Simulation summary

Compound	Space group	Case	Functional	Result	observed
NaAg4Br5	C2/m	-	DFT (PBE)	lattice constant a 13.73 Å; lattice constant b 4.177 Å; lattice constant c 10.14 Å; density 5.595 g/cm³; mean distance to the nearest neighbour 2.912 Å; β of the conventional cell 119.4 °	-
spinel CoNi2S4	Fd-3m	-	DFT (PBEsol)	lattice constant a 9.240 Å; density 5.128 g/cm³; mean distance to the nearest neighbour 2.144 Å; shortest distance from Co to its first shell of neighbours 2.100 Å; longest distance from Co to its first shell of neighbours 2.100 Å	a = 9.418 Å (spinel)
ordered Ge0.25Si0.75O2	C2	-	DFT (PBEsol)	lattice constant a 7.081 Å; lattice constant b 7.072 Å; lattice constant c 6.973 Å; density 2.709 g/cm³; mean distance to the nearest neighbour 1.644 Å; β of the conventional cell 90.28 °	-
KF	Fm-3m	at 7.5 GPa	DFT (r2SCAN)	lattice constant a 5.066 Å; density 2.968 g/cm³; mean distance to the nearest neighbour 2.533 Å; shortest distance from F to its first shell of neighbours 2.533 Å; longest distance from F to its first shell of neighbours 2.533 Å; change in volume -13.49 %	KF (Fm-3m) at ambient pressure: a = 5.347 Å (298 K); KF (rock salt, Fm-3m) at ambient pressure: density 2.52 g/cm³ (measured specific gravity)